Simulation summary

r²SCAN run on Al4Ir5Nb (P4/mmm) finished: states at Fermi level with spin-orbit coupling = 0.18 per eV per atom, cohesive energy with spin-orbit coupling = 6.23 eV/atom
r²SCAN run on IrEu2LiO6 (P21/c) finished: states at Fermi level with spin-orbit coupling = 0.79 per eV per atom
r²SCAN run on ordered Hf0.75Zr0.25Ir3 (P4/mmm) finished: states at Fermi level with spin-orbit coupling = 0.67 per eV per atom, cohesive energy with spin-orbit coupling = 7.10 eV/atom
r²SCAN run on Zn2AuLa (Cmcm) finished: states at Fermi level with spin-orbit coupling = 0.53 per eV per atom
r2SCAN+rVV10 run on Sn2Au3Te2 (C2/m) finished: states at Fermi level with spin-orbit coupling = 0.35 per eV per atom
r²SCAN run on ordered In1.5Ga3.5Sn (P2/m) finished: states at Fermi level with spin-orbit coupling = 0.42 per eV per atom
r²SCAN run on ZnPtMnCr (F-43m) finished: states at Fermi level with spin-orbit coupling = 0.45 per eV per atom, cohesive energy with spin-orbit coupling = 3.73 eV/atom
r2SCAN+rVV10 run on AuPrSb2 (P4/nmm) finished: states at Fermi level with spin-orbit coupling = 0.28 per eV per atom
r²SCAN run on Ga4Au3AgCa2 (P-4m2) finished: states at Fermi level with spin-orbit coupling = 0.40 per eV per atom
r²SCAN run on Sn2Pd9La (P4/mmm) finished: states at Fermi level with spin-orbit coupling = 0.19 per eV per atom
r2SCAN+rVV10 run on Pd2CrTe6 (C2/m) finished: states at Fermi level with spin-orbit coupling = 0.26 per eV per atom
r²SCAN run on Zn5Pt6Ge (Immm) finished: states at Fermi level with spin-orbit coupling = 0.27 per eV per atom
r²SCAN run on ordered Hf0.1875Zr0.8125 (Amm2) finished: states at Fermi level with spin-orbit coupling = 0.74 per eV per atom, cohesive energy with spin-orbit coupling = 5.66 eV/atom
r2SCAN+rVV10 run on Au2CeCl6 (C2/c) finished: states at Fermi level with spin-orbit coupling = 0.78 per eV per atom
r2SCAN+U run on PtFeNa4O6 (C2) finished: states at Fermi level with spin-orbit coupling = 0.44 per eV per atom
r²SCAN run on SnAgY2 (P21/m) finished: states at Fermi level with spin-orbit coupling = 0.43 per eV per atom
r²SCAN run on Ir2LaSrGe4 (Amm2) finished: states at Fermi level with spin-orbit coupling = 0.46 per eV per atom
r²SCAN run on GaNi7Sb2 (I4/mmm) finished: states at Fermi level with spin-orbit coupling = 0.54 per eV per atom
r²SCAN run on AlIn2Pt2PdTi3 (Amm2) finished: states at Fermi level with spin-orbit coupling = 0.22 per eV per atom
r²SCAN run on ScHfNiIr (F-43m) finished: states at Fermi level with spin-orbit coupling = 0.62 per eV per atom, cohesive energy with spin-orbit coupling = 6.04 eV/atom
r²SCAN run on Au5Ag2La5 (C2/m) finished: states at Fermi level with spin-orbit coupling = 0.63 per eV per atom
r²SCAN run on Pt6PdTi (P4/mmm) finished: states at Fermi level with spin-orbit coupling = 0.93 per eV per atom
r²SCAN run on PaScLi2Se4 (P2/m) finished: states at Fermi level with spin-orbit coupling = 0.44 per eV per atom
r2SCAN+rVV10 run on Th2YCeSe4 (P2/m) finished: states at Fermi level with spin-orbit coupling = 0.71 per eV per atom